formula; symmetry; system; method; remark; result
La8Pt2Se2Te3S; C2/m, No. 12; -; PET-MAD-S 1.6 (machine-learned potential); -; bulk modulus 60 GPa
Sr3Al2SnGe; Imm2, No. 44; (1 0 0) slab, film 8.7 angstroms in thickness; HSE06 hybrid DFT; doubtful: it includes the strain energy of another functional's geometry; surface energy 0.85 J/m2
Rb2Sb2Al2O7; P-3m1, No. 164; Cl incorporated on the O sublattice (Cl_O) (5-fold site), 1/14 substitution; PBEsol+SOC; -; "net spin moment of the cell 1.001 μB; largest spin moment on one atom 0.279 μB; largest orbital moment on one atom, in size 0.014 μB"
zinc bromide; -; neutral Zn-site vacancy (V_Zn) in a sheet, 36 atoms/cell; r2SCAN meta-GGA; -; electron affinity 5.60 eV
Fe2Pd5Au; Pbam; -; r2SCAN+rVV10; -; "density of states within about 0.4 eV of the Fermi level 0.714 states/eV per atom; spin polarisation near the Fermi level -56.68 %; largest spin moment on one atom 3.597 μB"
Pt3Pd3Ge2Si; P-6, No. 174; Ga incorporated on the Si sublattice (Ga_Si), dopant: Ga, 25%; r2SCAN meta-GGA; -; density of states within about 0.4 eV of the Fermi level 0.242 states/eV per atom
HfMoGa6; P4/mmm, No. 123; -; BEEF-vdW; -; density of states within about 0.4 eV of the Fermi level 0.421 states/eV per atom
Cu2CoTi3S8; R-3m, No. 166; P incorporated on the S sublattice (P_S) (next to 1 Cu and 3 Ti), 1/16 substitution; MACE-MPA-0 (machine-learned potential); -; substitution energy 1.29 eV
Ga5NP2As2; Imm2; neutral Ga vacancy (next to 1 As and 3 P), 30-atom cell, from the pure elements; SOGGA; doubtful: it includes the strain energy of another functional's geometry; formation energy 2.98 eV
CsCuAs; C2/m, No. 12; neutral Cu-on-As antisite (Cu_As), 36 atoms/cell; HSE06 hybrid DFT; -; density of states within about 0.4 eV of the Fermi level 0.326 states/eV per atom
Ba2SrCa; F-43m; (110) surface, 6.6 Å film; HSE06 hybrid DFT; doubtful; density of states within about 0.2 eV of the Fermi level 1.009 states/eV per atom
Hf3Zn2In; P4/mmm, No. 123; -; mBEEF; -; density of states within about 0.2 eV of the Fermi level 0.783 states/eV per atom